Computed values

## amorphous HfO2 bearing 6.7 fluorine atoms per square nanometer, surface Hf atom (bonded to 5 O and F, and to Cl of the adsorbate; 3.2 Å below the adsorbate-free surface's top heavy atom) beside reacted HCl (split into Cl (on Hf) and H (on O)), 0.84 nm⁻² coverage
PBEsol ΔSCF on r2SCAN+rVV10 geometries results
remark: its lab check passed, but had no case like this; one small patch, and a learned potential made the glass; the surface is metastable, as it has a lower form; its calibration, in a metal, may not carry over; other products may be lower; less sure for a transition metal in a compound
Hf 4f7/2 binding energy (referenced to the vacuum level of the adsorbate-free surface, calibrated to one measured line): 22.01 eV